Computed values

r2SCAN + Boltzmann transport with a constant mean free path gives Ca4Pd4Si3 (C2/c) (r2SCAN structure, axes b < c < a) (remark: this method missed its lab check; the bands' parts of the mean Hall coefficient nearly cancel, so unequal scattering could change even its sign) a single-band carrier concentration at 295 K from the absolute value of the mean RH of 2.31 ×10²² cm⁻³ and a Hall mobility per nanometre of carrier mean free path (T = 295 K) of 0.925 cm²/Vs.
r2SCAN+SOC + Boltzmann transport with a constant mean free path predicts that LaRhIn2 (Cmcm) (r2SCAN structure, axes a < c < b) (remark: the same calculation in r2SCAN missed its lab check) has a single-band carrier concentration at 295 K from the absolute value of the mean RH of 5.30 ×10²² cm⁻³ and a Hall mobility per nanometre of carrier mean free path (T = 295 K) of 0.583 cm²/Vs.
r2SCAN+SOC + Boltzmann transport with a constant mean free path predicts that Rb2SbBr6 (rubidium hexabromoantimonate(IV)) (Fm-3m) (cell and coordinates from the r²SCAN meta-GGA) (remark: the same calculation in r2SCAN missed its lab check; without dispersion, so weakly bound layers or chains may lie too far apart) has a single-band carrier concentration at 295 K from the absolute value of the mean RH of 1.05 ×10²² cm⁻³ and a Hall mobility per nanometre of carrier mean free path (T = 295 K) of 0.912 cm²/Vs.
HSE06 + Boltzmann transport with a constant mean free path predicts that Ca3Hg2 (P4/mbm) (cell and coordinates from the r²SCAN meta-GGA) (remark: the same calculation in r2SCAN missed its lab check) has a single-band carrier concentration at 295 K from the absolute value of the mean RH of 9.05 ×10²² cm⁻³ and a Hall mobility per nanometre of carrier mean free path (T = 295 K) of 0.441 cm²/Vs.